{"compound": "CH3CH2CH3(ads) → CH3CH2CH2(ads) + H(ads) on Si-terminated Mo5Si3(110)", "method": "optB88-vdW//rev-vdW-DF2", "remark": "not checked against measurements", "surface reaction energy ΔE, each adsorbate in its own cell [eV]": -0.17}
{"compound": "reaction Al(CH3)3* → Al(CH3)2* + CH3* on Al-terminated γ-TiAl(110) precovered with 3.7 CH3CH(CH3)O per nm²", "system": "1.37 nm² surface supercell", "method": "rev-vdW-DF2", "remark": "this method puts whole depositions too far uphill; an adsorbed state may be short-lived; it may split as it lands; the layer rearranges into a higher form than its reference, and a lower one may exist; the search may have missed a lower arrangement of the layer", "surface reaction energy ΔE, each adsorbate in its own cell [eV]": -0.93}
{"compound": "surface reaction CHCHCHCCH_ads → CHCCH_ads + C2H2_ads at the Co/Si-terminated (110) surface of CoSi2", "method": "r²SCAN+rVV10//rev-vdW-DF2", "remark": "not checked against measurements", "surface reaction energy ΔE, each adsorbate in its own cell [eV]": 0.72}
{"compound": "bare Cu(111)", "system": "reaction Me* + H* → CH4 (ligand's removal by adsorbed hydrogen; following CH4 → Me* + H*), 0.88 nm² cell", "method": "r²SCAN+rVV10", "remark": "not checked against measurements", "reaction energy with products at infinite separation [eV]": -0.33, "ΔE(ads. products), pre-desorption reaction energy [eV]": -0.48, "desorption energy of the gas-phase product [eV]": 0.15}
{"compound": "Rh(cycloocta-1,5-diene)(C5H5)_ads → Rh(cyclo[CCHCHCHCH])(cycloocta-1,5-diene)_ads + H_ads on the (100) facet of rhodium", "system": "cod: 1,5-cyclooctadiene", "method": "RPBE//rev-vdW-DF2", "remark": "this method puts whole depositions too far uphill; an adsorbate's ring lies on the surface, and has nearly left its metal", "surface reaction energy ΔE, each adsorbate in its own cell [eV]": -1.06}
{"compound": "the reaction SiH2F* → SiHF* + H* on Si-terminated ZrSi2(021) (axes c < a < b)", "method": "rev-vdW-DF2", "remark": "not checked against measurements", "surface reaction energy ΔE, each adsorbate in its own cell [eV]": -0.26}
{"compound": "clean GaSb(110) surface", "system": "reaction Te (adatom) + Sb (top layer) → Te (top layer) + Sb (adatom) (an adatom's exchange into the top layer), surface cell area 1.58 nm²", "method": "r²SCAN+rVV10", "remark": "not checked against measurements", "energy change of the reaction [eV]": -0.27}
{"compound": "WO3 in non-crystalline form", "system": "reaction W-O + HCl → W-Cl + H-O of one molecule with one W-O bond, mean value for 3 representative bonds", "method": "PBE0-D3(BJ) on r²SCAN+rVV10 geometries", "remark": "the same calculation in r2SCAN+rVV10 missed its lab check on reaction energies; a learned potential made the glass; its cells are open ones, with large voids; the search is unsure in glasses with a metal; at some sites the attacked bond doesn't fully break", "overall reaction energy from the free gas molecule and guest-free glass to the product (negative if downhill) [eV]": 0.03}
{"compound": "OH-functionalized Si(100)-(2×1) with one OH/H pair on each dimer, identically oriented throughout the row", "system": "reaction O-H* + O-GaMe2* → (O)2GaMe* + CH4 (later ligand exchange; following O-H* + GaMe3 → O-GaMe2* + CH4; the grafted Ga is bonded to one O and one OH of the surface), 1.18 nm² surface cell", "method": "rev-vdW-DF2//r²SCAN+rVV10", "remark": "not checked against measurements", "reaction energy ΔE with the products at infinite separation [eV]": -0.18, "ΔE to the adsorbed products (before desorption) [eV]": -0.33, "E_des of the gas-phase product [eV]": 0.15}
{"compound": "reaction Hf(N(CH3)2)2CpN* → Hf(N(CH3)2)CpN* + N(CH3)2* on Hf/N-terminated HfN(100)", "method": "r²SCAN+rVV10//rev-vdW-DF2", "remark": "this method puts whole depositions too far uphill", "surface reaction energy ΔE, each adsorbate in its own cell [eV]": -0.18}
{"compound": "the reaction Ir(acac)(CO)2* + O* → Ir(CH3C(O)CHC(CH2)O)(CO)2* + OH* on Ir(100)", "system": "acac: acetylacetonate", "method": "rev-vdW-DF2", "remark": "this method puts whole depositions too far uphill", "surface reaction energy ΔE, each adsorbate in its own cell [eV]": -0.84}
{"compound": "Si0.5Ge0.5(100)-(2×1), with one F on each dimer atom", "system": "etch step F(g) → F (on its neighbour Si), with none of the surface's bonds parted (the first reaction of F• near the Ge-Si back bond of (*Ge)(*Si)GeF2; once the site has reacted with 1 F2), near the site: one Si atom starts bonded to Si at 2.34, Si at 2.36, Si at 2.38, Ge at 2.40 Å, 1.22 nm² cell", "method": "rev-vdW-DF2//r²SCAN+rVV10", "remark": "not checked against measurements; its electronic state is in doubt; one random arrangement of the alloy", "reaction energy with the separated reactants as the zero of energy [eV]": -3.48}
{"compound": "Mo(110), with half a layer of O in threefold hollows (2×1)", "system": "etch step *Mo + *OH + HBr(g) → *Mo-Br + H2O(g) (HBr turning OH into H2O; once the site has reacted with 1 HBr), 1.12 nm² cell", "method": "RPBE//r²SCAN+rVV10", "remark": "not checked against measurements; other bonds change too", "reaction energy from the separated reactants to the separated products, at the best site found [eV]": -0.88}
{"compound": "Si2H6* → SiH3SiH2* + H* on Ni/Si-terminated NiSi(111) with 8.6 preadsorbed CO per nm²", "system": "1.16 nm² surface supercell", "method": "optB88-vdW//rev-vdW-DF2", "remark": "not checked against measurements; the surface itself rearranges; the layer rearranges into a higher form than its reference, and a lower one may exist", "surface reaction energy ΔE, each adsorbate in its own cell [eV]": 0.13}
{"compound": "the reaction Ru(CH3)Cl(CO)3* → RuCl(CO)3* + CH3* on Al/Ru-terminated RuAl(110)", "method": "optB88-vdW//rev-vdW-DF2", "remark": "this method puts whole depositions too far uphill", "surface reaction energy ΔE, each adsorbate in its own cell [eV]": -0.01}
{"compound": "surface reaction CH3CHCHC_ads → CH2CHCHC_ads + H_ads on single-crystal Pt(111)", "method": "optB88-vdW//rev-vdW-DF2", "remark": "not checked against measurements", "surface reaction energy ΔE, each adsorbate in its own cell [eV]": 0.06}